DFT results

At the AM05 level, LaTlSeTe (space group No. 160) shows an elastic constant C13 of 23.46 GPa, an elastic constant C33 of 48.26 GPa, an elastic constant C44 of 24.27 GPa, a Poisson's ratio (Hill average) of 0.260, a longitudinal speed of sound in a polycrystal of 2.966 km/s and a transverse speed of sound in a polycrystal of 1.689 km/s.

According to GAM, scandium selenide (Sc₆Se₅) (space group No. 12) has a volume of 21.9 Å³ per atom.

According to MACE-MPA-0 (machine-learned potential), Au₂Mn intermetallic (space group No. 139) has a formation energy of -0.14 eV per atom.

According to DFT (r2SCAN), Sr2PtNiO6 (space group R-3) (remark: doubtful: it includes the strain energy of another functional's geometry) has a formation energy of -1.73 eV per atom.

At the HSE06+D3 level, Hf₄SnS₅Se₅ (space group No. 156) shows a computed band gap of 0.94 eV.

According to AM05+SOC, Sn3Ge2Si3 (space group P3m1) (at 2 GPa) has a density of states within about 0.2 eV of the Fermi level of 0.184 states/eV per atom.

At the r2SCAN-L level, CaPtN (space group P42/mmc) shows a density of states within about 0.2 eV of the Fermi level of 0.313 states/eV per atom.

According to DFT (r2SCAN), SnGe5C2 (space group Pmm2) has a computed band gap of 0.00 eV.

According to TM, magnesium zirconium telluride (MgZrTe₂) (space group No. 194) (1 GPa) (remark: doubtful: the gap is so narrow that the bands may be inverted) has a mean electron effective mass of 0.60 electron masses.

At the DFT-PBEsol level, Mn₂Fe₃In₄ intermetallic (space group No. 164) (12 GPa) shows a net magnetic moment of 1.29 μB per atom.

According to hybrid DFT (HSE06), NbPt₃ intermetallic (space group No. 221) (same cell size and shape as NbIr₃) has a computed band gap of 0.00 eV.

According to hybrid DFT (HSE06), potassium platinum copper oxide (K₅PtCuO₂) (space group No. 123) has a computed smallest direct gap of 0.849 eV.